Task: estimate the HSE06 result for LiB13C2 [Imma].
Answer: computed smallest direct band-gap energy E_g,dir 3.71 eV and computed band gap with SOC 3.39 eV

Q: What does HSE06 give for AuCu2Tl2Br6 [P-1, No. 2]?
A: The computed smallest direct band-gap energy E_g,dir is 0.92 eV and the computed band gap with SOC is 0.84 eV.

Q: What does HSE06 give for Cr2Mn3Ca2Ba7O20 [C2/m, No. 12]?
A: The computed smallest direct band-gap energy E_g,dir is 2.23 eV.

Q: What does HSE06 give for HgLiSCl [R3m, No. 160]?
A: The computed smallest direct band-gap energy E_g,dir is 1.46 eV, the computed band gap with SOC is 1.45 eV and the computed SOC-corrected minimum direct gap is 1.45 eV.

Task: estimate the HSE06 result for HgK4As2 [R-3m, No. 166].
Answer: computed smallest direct band-gap energy E_g,dir 1.49 eV, computed band gap with SOC 1.41 eV and computed SOC-corrected minimum direct gap 1.41 eV

Task: estimate the HSE06 result for CaK6I8 [Fm-3m, No. 225].
Answer: computed smallest direct band-gap energy E_g,dir 5.13 eV, computed band gap with SOC 4.79 eV and computed SOC-corrected minimum direct gap 4.79 eV

Task: estimate the HSE06 result for CsPtHF6 [C2, No. 5].
Answer: computed smallest direct band-gap energy E_g,dir 4.55 eV, computed band gap with SOC 4.34 eV and computed SOC-corrected minimum direct gap 4.39 eV

Q: What does HSE06 give for Pb2AgNaBr6 [R3, No. 146]?
A: The computed smallest direct band-gap energy E_g,dir is 3.93 eV, the computed band gap with SOC is 2.82 eV and the computed SOC-corrected minimum direct gap is 2.84 eV.